Calculated properties

Al3Se2S (space group C2/c) / DFT-PBEsol / N(E) within ~0.4 eV of EF: 0.399 states/eV per atom / relative energy vs. Immm ordering: 0.983 meV per atom